Calculated properties

Compound  Symmetry  Theory  Result
orthorhombic BeSiN$_2$  -  r2SCAN  average phonon frequency of the Be atoms 617 cm⁻¹; average phonon frequency of the Si atoms 546 cm⁻¹; average phonon frequency of the N atoms 682 cm⁻¹
Ho3Ga5O12  Ia-3d  r2SCAN  average phonon frequency of the Ho atoms 135 cm⁻¹; average phonon frequency of the Ga atoms 251 cm⁻¹; average phonon frequency of the O atoms 464 cm⁻¹
spinel ZnIn2O4  Fd-3m  r2SCAN  average phonon frequency of the Zn atoms 168 cm⁻¹; average phonon frequency of the In atoms 180 cm⁻¹; average phonon frequency of the O atoms 429 cm⁻¹
Sc4GeTe4  C2/m  r²SCAN+rVV10  average phonon frequency 148 cm⁻¹; Debye temperature Θ$_D$ based on the mean phonon frequency ⟨ω⟩ 284 K; width of the largest phonon bandgap 0 cm⁻¹; zero-point vibrational energy (ZPVE) 27.5 meV atom⁻¹; specific heat capacity at constant volume c$_V$ (T = 298 K) 0.280 kJ/(kg K)